Q: What does DFT-PBEsol give for Fe₈Si [I4/mmm] (remark: doubtful)?
A: The net magnetization is 0.2 Bohr magnetons per atom.

Task: estimate the MGGAC result for MnNi5Ga2 [Fmmm].
Answer: net magnetization 0.7 Bohr magnetons per atom

Task: estimate the DFT-PBEsol result for ZrMn₃In₆ [Pm].
Answer: net magnetization 1.0 Bohr magnetons per atom

Q: What does DFT-HSE06 give for CoPd₂(1 0 0) [C2/m] (film thickness 19.4 Å)?
A: The net magnetization is 1.0 Bohr magnetons per atom.

Q: What does DFT-r2SCAN give for IrCo₄Ni [C2]?
A: The net magnetization is 1.5 Bohr magnetons per atom.

Task: estimate the PBEsol+SOC result for Ba₂LaFeO₆ [Fm3̄m] (remark: not the ground state).
Answer: net magnetization 0.3 Bohr magnetons per atom

Q: What does DFT-r2SCAN give for Ni6CoPt [P-6m2]?
A: The net magnetization is 0.9 Bohr magnetons per atom.

Q: What does DFT-PBEsol give for the (0 0 1) face of cobalt tellurite (CoTeO₃) [Pnma] (film thickness 5.3 Å) (remark: not the ground state)?
A: The net magnetization is 0.3 Bohr magnetons per atom.

Task: estimate the PBEsol+D3(BJ) result for Ca2CuF8 [C2/m].
Answer: net magnetization 0.0 Bohr magnetons per atom

Task: estimate the HISS result for HfIrCoAl [I4̄m2].
Answer: net magnetization 0.2 Bohr magnetons per atom

Task: estimate the PBEsol+U result for MgCd₂CuO₄ [Cmmm].
Answer: net magnetization 0.1 Bohr magnetons per atom

Q: What does DFT-HSE06 give for rhombohedral vanadium(III) oxide?
A: The net magnetization is 0.8 Bohr magnetons per atom.

Task: estimate the DFT (LDA) result for MnRhCl₆ [C2].
Answer: net magnetization 0.5 Bohr magnetons per atom

Task: estimate the DFT-r2SCAN result for LiMnF₄(0 0 1) [P2₁/c] (film thickness 13.1 Å).
Answer: net magnetization 0.7 Bohr magnetons per atom

Task: estimate the DFT-HSE06 result for Hf₂Co₂Au(1 0 0) [P4/mbm] (film thickness 3.5 Å).
Answer: net magnetization 0.2 Bohr magnetons per atom

Task: estimate the DFT-HSE06 result for Ni₄Cu₃Zn(1 0 0) [I4/mmm] (film thickness 4.0 Å).
Answer: net magnetization 0.4 Bohr magnetons per atom